We ran LAK on the (10-10) surface of hexagonal Na3Bi in P63/mmc (4.7 Å film) (remark: doubtful: it includes the strain energy of another functional's geometry) and found that its surface energy is 0.45 J/m².